DFT results

Formula; Space group; Method; Mean Bader basin volume (Rh) [Å³]; Mean Bader basin volume (I) [Å³]; Mean Bader basin volume (Br) [Å³]
monoclinic RhI2Br; C2/m; r²SCAN+rVV10; 15.7; 37.3; 32.2